Within rev-vdW-DF2, MoF3 adsorbed on the Si-terminated (10-11) surface of hexagonal MoSi2 (remark: the surface itself rearranges; a bond is so stretched that an adsorbate may be little more than its pieces; some starts fell apart, so it may be short-lived) is found to have a smallest bond length between Mo of the adsorbate and Si of the surface of 2.38 Å, a shortest adsorbate-surface Mo-Mo bond length of 2.53 Å, a smallest bond length between F of the adsorbate and Si of the surface of 1.67 Å and a largest Mo-F bond length inside the adsorbate of 2.53 Å.